Calculated properties

Compound; Symmetry; Case; Method; Result
FeAlO4H2; Pm; temperature: 300, grain: 20; Boltzmann equation in PET-OMat, on a structure that the potential relaxed and DFT didn't; mean lattice thermal conductivity in grains of 20 nm at 300 K by the Boltzmann equation in a learned potential 6.06 W/(m K)
Li2AuTaTe4; P-42m; compare: mixture; RPBE; "volume in RPBE 37.54 Å³ per atom; formation energy in RPBE -0.581 eV per atom"
K2CuO2; Immm; temperature: 300; r2SCAN+U; "share of the heat-carrying phonons' scattering that is by four-phonon collisions at 300 K by the Boltzmann equation in r2SCAN+U 21.1 %; free path beyond which half of the heat is carried at 300 K by the Boltzmann equation in r2SCAN+U 7.0 nm"
PbInSeI; R3m; temperature: 300; Boltzmann equation in r2SCAN+rVV10; "mean lattice thermal conductivity in r2SCAN with dispersion forces at 300 K 0.61 W/(m K); lattice thermal conductivity in its worst direction at 300 K by the Boltzmann equation in r2SCAN 0.57 W/(m K); ratio of the best direction's lattice thermal conductivity to the worst's at 300 K by the Boltzmann equation in r2SCAN 1.09; mean width of the phonons, as a share of their frequency, at 300 K by the Boltzmann equation in r2SCAN 7.00 %; share of the lattice thermal conductivity that is tunnelling between modes at 300 K by the Boltzmann equation in r2SCAN 16.00 %"
PtAsSe; P213; -; r2SCAN+rVV10; "density 10.14 g/cm³; energy above competing phases 82 meV/atom; cohesive energy 4.40 eV/atom; states at Fermi level 0.51 per eV per atom"
LiAlGe; F-43m; temperature: 300; Boltzmann equation in r2SCAN; "mean lattice thermal conductivity in r2SCAN at 300 K 18.8 W/(m K); lattice thermal conductivity in its worst direction at 300 K by the Boltzmann equation in r2SCAN 18.77 W/(m K); ratio of the best direction's lattice thermal conductivity to the worst's at 300 K by the Boltzmann equation in r2SCAN 1.00; mean width of the phonons, as a share of their frequency, at 300 K by the Boltzmann equation in r2SCAN 0.86 %; share of the lattice thermal conductivity that is tunnelling between modes at 300 K by the Boltzmann equation in r2SCAN 0.85 %"
ScZr2N3; P63mc; -; r²SCAN; volume 12 Å³/atom
palladium dioxide; P-3m1; carriers: holes; PBEsol, with HSE06's band energies; "acoustic phonons' share of the holes' resistance, to the nearest 5% 35 %; holes' density-of-states mass on HSE06's bands 9.77 mₑ"
(11-26)-oriented TbBiO3 surface; R3c; -; r²SCAN; surface energy 1.0 J/m2
(101)-oriented TiTaB2 surface; P21/m; -; r²SCAN; surface energy 3.5 J/m2
MgGa2GeN4; I-42m; -; r2SCAN+rVV10; energy of formation -0.7 eV/atom
(0001)-oriented KBaCu2Sb2 surface; P-3m1; -; r2SCAN+rVV10; work function 1.6 eV
Ca3Mg2Al4Si4P2; P-3m1; -; r²SCAN; volume 21 Å³/atom
Y2InBi3; P-3m1; -; r²SCAN; net moment 0.0 μB/atom
AgBiTi2O6; R3; -; HSE; energy of formation -2.2 eV/atom
K2Cu3Se3; P4/nmm; -; r2SCAN+rVV10; net moment 0.0 μB/atom